Task: estimate the DFT-r2SCAN result for TiMnFeGa in F-43m.
Answer: C11 152 GPa, C12 92.0 GPa and C44 97.2 GPa

Task: estimate the DFT-r2SCAN result for Ni8Ga2Si in C2/m, monoclinic.
Answer: C46 -2.2 GPa